Simulation summary

According to MACE-MPA-0 (machine-learned potential), a neutral Ta-on-Mo antisite in Ta2Mo2C3 (P-1) (28-atom cell, from the pure elements) has a defect formation energy of -1.01 eV.